Simulation summary

monoclinic Ag3Co3SeS5 (Cm, monoclinic)
functional: MACE-MPA-0+D3(BJ) (machine-learned potential)
heat of formation: -0.34 eV per atom